Simulation summary

r²SCAN+D3(BJ) gives ZrSn$_{3}$O$_{8}$ (Pmmm, #47) a formation energy of -2.4 eV per atom.
PBEsol gives Mg$_{3}$Hf$_{2}$ZrNi$_{6}$ (Immm, #71) a volume of 15 Å³ per atom.
SevenNet-0+D3(BJ) (machine-learned potential) predicts that In$_{7}$PAs$_{6}$ (R3m, #160) (uniaxially strained by -2% along [11$\bar{2}$0]) has an energy relative to the unstrained cell of 2.036 meV/atom and a uniaxial stress, positive in tension of -1.149 GPa.
PBEsol predicts that Zr$_{2}$CoSi$_{2}$ (C2/m, #12) (uniaxially strained by -1% along [100]) has a lowest optical phonon at the zone centre (negative if imaginary) of 117.9 cm⁻¹.